Computed values

formula & space group & system & functional & remark & result \\
\hline
V_O in amorphous In-W-O (In:W = 14:1 at. ratio) & - & - & HSE06 & a learned potential made the glass; not checked against measurements & std. dev. over sites of the lowest single-hop barrier for the vacancy to move, charge +2 0.31 eV \\
hydroxylated monoclinic HfO2 (-111) facet with 2.3 terminal OH and 2.3 μ-OH groups per nm² & - & intact adsorbed SiH2, coverage 0.76 per nm² & r2SCAN on r2SCAN+rVV10 geometries & - & vacuum-level shift upon adsorption (vs. the adsorbate-free surface) 0.07 eV \\
gaseous WO(NMe2) & - & name: (dimethylamido)oxotungsten & binary-encounter-Bethe (BEB) theory on G0W0 levels//ωB97X-D3(BJ) & not checked against measurements & maximum total electron ionization cross section σ_max 15.8 Å²; electron ionization (EI) cross-section peak energy 74 eV \\
gas-phase protolysis Ru(Me-amd)2(CO)2 + (CH3)2NNH2 → Ru(CH3N(CH3)NH)(Me-amd)(CO)2 + HMe-amd & - & HMe-amd: N,N'-dimethylacetamidine, Me-amd: N,N'-dimethylacetamidinate & transition-state theory with Eckart tunneling on ωB97M-V//ωB97X-D3(BJ) & this method missed its lab check on rates; overstated, as the saddle lies below the reactants & decadic logarithm of the fraction of reactive collisions in the infinite-pressure limit at 100 °C -7.3; decadic logarithm of the fraction of reactive collisions in the infinite-pressure limit at 200 °C -5.6; decadic logarithm of the fraction of reactive collisions in the infinite-pressure limit at 300 °C -5.1; decadic logarithm of the fraction of reactive collisions in the infinite-pressure limit at 400 °C -5.3 \\
pristine Ir(111) & - & surface Ir atom (bonded to 9 Ir, and to F of the adsorbate; level with the adsorbate-free surface's top heavy atom; Ir-Ir 2.65 to 2.77 Å, Ir-adsorbate F 2.20 Å; one of 2 alike) beside the adsorbed product of the step WF6 → WF5* + F*, coverage 0.98 per nm² & r2SCAN on r2SCAN+rVV10 geometries & the product may have lower forms & atoms-in-molecules (AIM) charge on Ir in the ground state 0.15 e; Q_Bader of Ir (final state, incl. core-hole charge) -0.01 e \\
stack of α-In2Se3-type Ga2Se3 (fourfold side down), α-In2Se3-type Ga2Se3 (fourfold side up) and α-In2Se3-type Ga2Se3 (fourfold side down) (bottom to top) in AbBcA BcAaB AbBcA stacking & - & sites lettered from the bottom, anions in capitals & optB86b-vdW & not checked against measurements; sensitive to the choice of valence shells & interlayer adhesion energy per interface 19.88 meV Å⁻² \\
sulfur-doped Si3Ge (P-4m2) containing 7.5×10²⁰ cm⁻³ of substitutional S_Si (2.08% of that sublattice) & - & ordered alloy, periodic array of neutral dopants, site beside 2 Si and 2 Ge, at the undoped r2SCAN lattice, site symmetry mm2, no spin-orbit coupling & HSE06 on r2SCAN geometries & not checked against measurements; another form is close in energy, and other methods may prefer it; its carriers are neither clearly free nor bound & Ec(0.33 of Γ→Z) − E_CBM in the undoped host 0.179 eV \\
wurtzite AlN & P63mc & Co on Al's site, charge +2, no free-carrier scattering, 1e20 defects/cm³ & r2SCAN + T-matrix and Boltzmann transport & this method missed its lab check on dopants that give free carriers; the defect's scattering is probably a little low & mode-averaged phonon-defect scattering rate at ν = 2 THz 0.32 ns⁻¹; mode-averaged phonon-defect scattering rate at ν = 3 THz 2.0 ns⁻¹; mode-averaged phonon-defect scattering rate at ν = 4 THz 8.7 ns⁻¹; mode-averaged phonon-defect scattering rate at ν = 6 THz 130 ns⁻¹; mode-averaged phonon-defect scattering rate at ν = 8 THz 100 ns⁻¹; mode-averaged phonon-defect scattering rate at ν = 12 THz 150 ns⁻¹ \\
*CH3OH + *Br → *CH3O + *HBr on W(110) & - & - & optB88-vdW//rev-vdW-DF2 & the same calculation in rev-vdW-DF2 missed its lab check & activation energy Ea (reference: reactants adsorbed separately) 1.27 eV \\
the aqueous oxidation of the Si-Si bond of SiH3-SiH3 (a cluster model of silicon) by HO2⁻ & - & 4 further explicit waters, etchant at 1 mol/L, multistep oxidation & PBE0-D3(BJ)/SMD//B3LYP-D4 & this method missed its lab check; the change with temperature is unreliable & log10(k_Eyring/s⁻¹) per bond at 80 °C with 1 mol/L etchant 4.1 \\
complex of Mo(CH3)4F2 with Al(CH3)2F formed when Mo(CH3)3F3 and Al(CH3)3 exchange ligands in the gas phase & - & singlet & ωB97X-D3(BJ) & - & Mo-F bond length (bond that breaks during the reaction) 2.20 Å; MBO of the Mo–F bond that breaks in the reaction 0.35; Al-C bond length (bond that breaks during the reaction) 3.36 Å; MBO of the Al–C bond that breaks in the reaction 0.00; distance between the Mo and C atoms that become bonded in the reaction 2.14 Å; Mayer bond order of the Mo–C bond formed in the reaction 1.13 \\
silicon & - & pair made of aluminum at a substitutional site and chromium at an interstitial site (Al_Si–Cr_i), net spin 4 μB at charge +1 and 5 μB at charge 0 & DD-r2SCAN & such values missed their lab check & Eem^vert (e⁻ capture, initial q = +1) 0.82 eV; vertical photoionization energy for electron emission from charge state 0 0.94 eV; vertical luminescence energy for valence-band hole capture, initial defect charge 0 0.21 eV; vertical hole photoionization energy of the defect in charge state +1 0.33 eV \\
3C-SiC & F-43m & N on C's site next to interstitial H, 3C polytype, charge 0, C2v symmetry & RPBE at r2SCAN's lattice & - & average H–Si bond length over 2 bonds to the defect H 1.717 Å; average N–Si bond length over 2 bonds to the defect N 1.860 Å \\
amorphous 3:2:1 indium-gallium-zinc oxide & - & O atom (bonded to 3 In and 1 Ga; 3.57 Å from the defect) at an O vacancy (charge +2; the missing O was bonded to 1 In, 1 Ga and 1 Zn; nearest metals Ga at 2.1 Å, Zn at 2.1 Å, In at 2.2 Å, Ga at 3.1 Å and Ga at 3.3 Å) & LAK on r2SCAN geometries & such values missed their lab check; a learned potential made the glass & ¹⁷O quadrupolar coupling constant C_Q 2.33 MHz \\
gaseous AlCl3(PH3) & - & name: trichloro(phosphine)aluminium & G0W0@ωB97X-D3(BJ)//ωB97X-D3(BJ) & not checked against measurements & electron binding energy of occupied level 8, numbered downward from the highest with degenerate levels taken together 23.1 eV; electron binding energy of occupied level 9, numbered downward from the highest with degenerate levels taken together 24.5 eV; electron binding energy of occupied level 10, numbered downward from the highest with degenerate levels taken together 24.9 eV \\
Si-O bond breaking by F⁻(aq) in SiO2 modeled as a Si(OH)2F-OSiH3 cluster & - & 6 further explicit waters, etchant at 1 mol/L, associative path & ωB97M-V/C-PCM//B3LYP-D4 & this method missed its lab check; the change with temperature is unreliable & log10(k_Eyring/s⁻¹) per bond at 80 °C with 1 mol/L etchant 3.5 \\
polar orthorhombic (Pca21) HfO2 with Y on 6.25% of the cation sites and Nb on 6.25% of the cation sites & - & (001) film at -2% biaxial strain, one quasi-random Hf28Y2Nb2O64 cell, lowest unconstrained path found for polarization reversal in 32 formula units & r2SCAN+rVV10 & - & V‡ per cation site 32.57 Å3; calculated Eg (at the transition state) 3.59 eV \\
Cl/Ru(10-10) with 13.1 Cl atoms nm⁻² adsorbed on the originally clean surface & - & reaction HCl(g) → Cl(surface) + 1/2 H2(g), 0.92 nm² cell & RPBE//r2SCAN+rVV10 & r2SCAN+rVV10 missed its lab check; a rebuilt layer, which a real surface needn't reach; r2SCAN+rVV10's magnetism here may be an artefact & average reaction energy from zero to this coverage -0.36 eV \\
prereaction complex for gas-phase formation of Zr(NH2)4 and HCl from Zr(NH2)3Cl and NH3 by protonolysis & - & singlet & ωB97X-D3(BJ) & - & Zr-Cl bond length (bond that breaks during the reaction) 2.43 Å; MBO of the Zr–Cl bond that breaks in the reaction 0.88; H-N bond length (bond that breaks during the reaction) 1.02 Å; MBO of the H–N bond that breaks in the reaction 0.97; distance between the Zr and N atoms that become bonded in the reaction 2.48 Å; Mayer bond order of the Zr–N bond formed in the reaction 0.27 \\
clean InAs(110) surface & - & reaction Te (adatom) + As (top layer) → Te (top layer) + As (adatom) (an adatom's exchange into the top layer), 1.57 nm² cell & rev-vdW-DF2//r2SCAN+rVV10 & not checked against measurements & reaction barrier, largest energy increase from a minimum to a saddle 0.59 eV; ΔE‡_rev, largest rise from a minimum to a saddle 0.52 eV \\
an As vacancy near the interface of pseudomorphic In0.5Al0.5As on In0.5Ga0.5As(001) & - & 0.7 Å into the In0.5Ga0.5As from interface 1, at a site bonded to 1 Al + 1 Ga + 2 In, Fermi level at the VBM of In0.5Ga0.5As, against grey As & HSE06 & one site in one model; the defect moves or rebonds away from this site; not converged with the cell's size; not checked against measurements & ΔEf, charge state -3 6.08 eV \\
rutile germania & #136 & cadmium substitutional on germanium (CdGe), charge 0, spin 1, about D2h symmetry, nucleus: O with 3 Ge at 1.88 to 1.89 Å, 4.36 Å from the atom with the most spin, mean of 2 alike & HSE06 & - & p-orbital spin population in the atom's PAW sphere 0.036 electrons \\
Ta4N5 & #87 & dissolved Re, rich limits set by the pure elements or spontaneous vacancies, ignoring other compounds & r²SCAN & not checked against measurements; this route is in doubt & Ta-rich equilibrium activation enthalpy of interstitial diffusion, with its most stable site as the zero of energy 4.98 eV; N-rich equilibrium activation enthalpy of interstitial diffusion, with its most stable site as the zero of energy 6.94 eV \\
amorphous 5:1:3 indium-gallium-zinc oxide & - & In atom (bonded to 5 O; 2.22 Å from the defect) at an O vacancy holding one H (charge +1; as H on metal; the missing O was bonded to 2 In and 2 Zn; nearest metals Zn at 1.9 Å, Zn at 2.0 Å, In at 2.2 Å, In at 2.4 Å and Ga at 3.3 Å) & HSE06 on r2SCAN geometries & such values missed their lab check, which had only other elements; a learned potential made the glass & nuclear quadrupole interaction constant C_Q(¹¹⁵In) -216 MHz \\
H2F3⁻ attack on the phosphosilicate glass (PSG) model cluster Si(OH)3-OPO(OH)2 in water with rupture of the Si–O bond & - & 3 further explicit waters, etchant at 1 mol/L, associative path & ωB97M-V/SMD//B3LYP-D4 & this method missed its lab check & Gibbs free energy of association of the separated reactants into the reactant complex at 25 °C -23.2 kJ/mol; free energy of activation from the separated reactants to the first transition state at 25 °C (Si–F bond formation with 4 hydrogen transfers) 13.9 kJ/mol; free-energy difference at 25 °C (first intermediate, an adduct, minus separated reactants) -28.4 kJ/mol; free energy at 25 °C of the second activated complex (2 hydrogen transfers) relative to the sum of the individual reactant free energies 7.6 kJ/mol; ΔG(separated reactants → adduct Int2) at 25 °C -27.8 kJ/mol; ΔG(isolated reactants → TS3) at 25 °C with Si-O bond breaking and H transfer in TS3 -14.4 kJ/mol \\
reaction Rh(CH2CHCH2)(CO)2* → Rh(CO)2* + CH2CHCH2* on Si-terminated MnP-type RhSi(011) (axes b < a < c) precovered with 7.6 Cl per nm² & - & 1.58 nm² cell & harmonic transition-state theory on r2SCAN+rVV10//rev-vdW-DF2 & the same calculation in rev-vdW-DF2 missed its lab check on clean surfaces' barriers; the barrier may be too high, as the path starts above the reactants' lowest state; the layer rearranges into a higher form than its reference, and a lower one may exist; may be too fast, as any rise to the separated fragments isn't counted & log10 γ (reaction probability per gas-phase collision with the surface, no blocking by the layer, 300 °C) -0.9 \\
gas-phase dissociative ionization e⁻ + InCl2(NMe2) → InCl2 + NMe2⁺ (rearranged) + 2 e⁻ & - & - & r2SCAN-D4//ωB97X-D3(BJ) & not checked against measurements & reaction threshold energy from thermochemistry at 0 K 8.07 eV \\
amorphous ternary oxide containing indium and gallium in a mole ratio of 2 to 1 & - & In atom (bonded to 6 O; 3.83 Å from the defect) at interstitial H (charge -1; as H on metal; nearest metals Ga at 1.6 Å, In at 2.3 Å, In at 2.9 Å, In at 3.5 Å and In at 3.6 Å) & r²SCAN & not checked against measurements; a learned potential made the glass; usually not the lowest form at this charge; includes a lasting rearrangement of the glass; without the cell's charged background, about 0.2 eV higher per unit of positive charge; with the core hole its sign may differ & initial-state indium 1s core-electron binding energy minus its mean value in the film without defects 0.11 eV; change in the atom's initial-state In 1s binding energy on introducing the defect -0.02 eV \\
amorphous ternary oxide containing indium and zinc in a mole ratio of 2 to 1 & - & hydroxyl's O at interstitial H (charge +1) & LAK with a full core hole on r2SCAN geometries & such values missed their lab check; a learned potential made the glass; some sites aren't minima in HSE06; some sites include a lasting rearrangement of the glass & O K-edge NEXAFS centroid variability between sites (1 SD, n = 32) 0.24 eV; E_centroid (O K-edge XAS, 528–548 eV, 1 eV broadening, calibrated to expt. ZnO peak, avg. of the 5 sites bonded to 2 In) 539.34 eV; O K-edge XAS centroid (528–548 eV, 1 eV broadening, calibrated to the measured ZnO peak), averaged over the 10 sites bonded to 2 In and 1 Zn 539.34 eV; E_centroid (O K-edge XAS, 528–548 eV, 1 eV broadening, calibrated to expt. ZnO peak, avg. of the 10 sites bonded to 3 In) 539.24 eV; O K-edge XAS centroid (528–548 eV, 1 eV broadening, calibrated to the measured ZnO peak), averaged over the 3 sites bonded to 1 In and 1 Zn 539.10 eV; O K-edge XAS centroid (528–548 eV, 1 eV broadening, calibrated to the measured ZnO peak), averaged over the 4 sites bonded to 1 In and 2 Zn 539.17 eV \\
cobalt & #194 & in shear on (0001) along [1-100], other stresses relaxed & PBEsol & - & volumetric strain at a shear strain of 1.4% 0.0 %; volumetric strain at a shear strain of 3.5% 0.1 %; volumetric strain at a shear strain of 7% 0.3 %; volumetric strain at a shear strain of 8.8% 0.4 %; volumetric strain at a shear strain of 9.4% 0.5 %; volumetric strain at a shear strain of 10.5% 0.6 % \\
zirconium diboride & #191 & vacancy-mediated platinum diffusion, on Zr's site, paired with a vacancy of Zr & RPBE on r2SCAN geometries & not checked against measurements; an upper bound; activation energies built on it missed their lab check & migration barrier within the (001) plane 4.39 eV; peak energy of the highest impurity–vacancy exchange step, measured from the most strongly bound impurity–vacancy pair 1.11 eV \\
aqueous Si-O scission with H3PO4 as the etching species (Si(OH)2F-OSiH3 cluster for SiO2) & - & no further explicit waters, etchant at 1 mol/L, associative path & DLPNO-CCSD(T)/CBS//B3LYP-D4 plus ωB97M-V/SMD solvation & this method missed its lab check & G(product complex) − G(separated reactants) at 25 °C 33.8 kJ/mol \\